GaN(0001), with NH2 on three in four of the top Ga atoms and NH3 on the rest, after replacing 5.7 NH2 per nm² by Br, 1.05 nm² cell; r2SCAN+rVV10 (remark: a rebuilt layer, which a real surface needn't reach; the polar slab has an unscreened field); mean Bader charge before the modification (surface Ga bonded to 1 Br of the added atoms): 1.68 e; mean Bader charge after the modification (surface Ga bonded to 1 Br of the added atoms): 1.61 e; mean length of the intact back bonds to N before the modification (surface Ga bonded to 1 Br of the added atoms): 1.944 Å; mean length of the intact back bonds to N after the modification (surface Ga bonded to 1 Br of the added atoms): 1.935 Å
tetragonal SrTiO3(001) with a SrO top layer, originally bare, after O-to-F substitution of 0.8 O per nm² at 2 F per replaced O, surface area of 1.21 nm² per cell; r2SCAN+rVV10; mean Bader charge before the modification (surface Sr bonded to 1 F of the added atoms): 1.61 e; mean Bader charge after the modification (surface Sr bonded to 1 F of the added atoms): 1.64 e; mean length of the intact back bonds to O before the modification (surface Sr bonded to 1 F of the added atoms): 2.667 Å; mean length of the intact back bonds to O after the modification (surface Sr bonded to 1 F of the added atoms): 2.702 Å